Computed values

Formula  Space group  System  Method  Remark  Formation energy with the Fermi level at midgap [eV]
pseudocubic Si3P4  P-43m  antisite P on the Si sublattice (PSi), at the defect's most favorable μ limit  r²SCAN with HSE06 band edges  further charges may be stable  0.69
LiBO2  I-42d  Gd on Li's site, in the growth that favours it most  r²SCAN with HSE06 band edges  -  4.46
zinc-blende MgSe  F-43m  interstitial Mg, in the growth that favours it most  r²SCAN+rVV10 with HSE06 band edges  further charges may be stable  0.17
ZnZrNb2O8  P2  O-site vacancy (VO), site 2e, (x, y, z) = (0.28, 0.8, 0.81), μ limit with the lowest defect E_form  r²SCAN with HSE06 band edges  further charges may be stable  -0.54